IrCo4Ni3 (P3m1), (11-20) surface, 5.1 Å film
functional: HSE12s
remark: doubtful
work function: 4.38 eV

MoSSe (#51), nanosheet, 1 layer
functional: rev-vdW-DF2
electron affinity: 4.23 eV

MoW2NbTe8 (#156)
functional: HSE03
density of states within about 0.4 eV of the Fermi level: 0.264 states/eV per atom

IrY4Si7 (#65), close pair
functional: r2SCAN+rVV10
remark: doubtful: it includes the strain energy of another functional's geometry
interaction energy of the pair (negative for attraction): 3.062 eV

CdAg2SiS2Se2 (#42)
functional: HSE06
calculated smallest direct gap: 1.719 eV

Fe3Y2Si(10-10) surface (#194), 4.4 Å film
functional: PBEsol
calculated band gap: 0.00 eV

Mo3W2Nb(0 1 0) surface (#65), 9.5 Å film
functional: HSE06
remark: doubtful: it includes the strain energy of another functional's geometry
surface energy: 4.46 J/m2

Mn2Ga5 (P4/mbm), (100) surface, 13.0 Å film
functional: SevenNet-0 (machine-learned potential)
surface energy: 0.90 J/m2

Ta3ZrC4 (#166), neutral interstitial oxygen atom, 32-atom cell
functional: LDA
density of states within about 0.4 eV of the Fermi level: 0.290 states/eV per atom

V2NiF12 (#2), neutral vacant vanadium site, 45-atom cell
functional: rVV10
largest spin moment on one atom: 1.898 μB

B2 MnPd (Pm-3m), Fe substituting for Mn, 1 in 16
functional: PET-OMat-S (machine-learned potential)
substitution energy: 0.57 eV

Zr2Se (P63/mmc), Cl substituting for Se, 1 in 8
functional: LDA
density of states within about 0.4 eV of the Fermi level: 0.702 states/eV per atom